DFT results

r²SCAN gives K1 Pt4 Si3 (P4/mmm, No. 123) a formation energy from the elements of -0.63 eV atom⁻¹.
r²SCAN+D4 predicts that H4 N1 P1 (P-1, No. 2) has a formation energy from the elements of -0.14 eV atom⁻¹.
r²SCAN predicts that B1 Sc3 Sn1 (Pm-3m, No. 221) has a formation energy from the elements of -0.69 eV atom⁻¹.
r²SCAN+rVV10 predicts that Ag2ZnGeTe4 (I-42m) has a formation energy from the elements of -0.15 eV atom⁻¹.